Simulation summary

## ZrCo3B (Pm-3m)
DFT (r2SCAN) results
modulus of rigidity (G): 97.6 GPa
Young modulus: 250 GPa
Poisson's ratio (μ): 0.28
mass density: 8.03 g/cm3
bulk modulus: 192 GPa
elastic anisotropy index Aᵁ: 0.84

## KIBr4 (I4/mcm)
r²SCAN+rVV10 results
conduction-band density-of-states effective mass: 1.8 m_e
effective density of states in the conduction band at 300 K: 6.3e+19 cm⁻³
energy of the next conduction band above the lowest one: 0.00 eV
effective mass of a hole (m*h): 8.5 m_e
DOS effective mass m*_DOS (holes): 17 m_e
effective valence band density of states (300 K): 1.8e+21 cm⁻³